{"compound": "ScAl", "space_group": "Pm-3m", "system": "S trapped at a vacancy of Sc", "method": "r2SCAN+rVV10 on rescaled r2SCAN geometries", "remark": "not checked against measurements", "log10 of the vacancies per host atom needed to trap half of the S (100 °C)": -9.4, "log10 of the vacancies per host atom needed to trap half of the S (400 °C)": -5.8, "log10 of the vacancies per host atom needed to trap half of the S (800 °C)": -4.2}
{"compound": "ZrN", "space_group": "Fm-3m", "system": "S trapped at a vacancy of N", "method": "RPBE on rescaled r2SCAN geometries", "remark": "not checked against measurements; the lowest interstitial has a host atom off its site, which may take a high barrier to reach; in the undisturbed crystal it would dissolve less, bind to vacancies much more strongly and perhaps move faster; the small cell strains the interstitial, raising its energy", "log10 of the vacancies per host atom needed to trap half of the S (100 °C)": -73.0, "log10 of the vacancies per host atom needed to trap half of the S (400 °C)": -40.0, "log10 of the vacancies per host atom needed to trap half of the S (800 °C)": -24.7}
{"compound": "WC", "space_group": "P-6m2, no. 187", "system": "V_C–S complex", "method": "RPBE on rescaled r2SCAN geometries", "remark": "not checked against measurements", "log10 of the vacancies per host atom needed to trap half of the S (100 °C)": -96.5, "log10 of the vacancies per host atom needed to trap half of the S (400 °C)": -53.2, "log10 of the vacancies per host atom needed to trap half of the S (800 °C)": -33.1}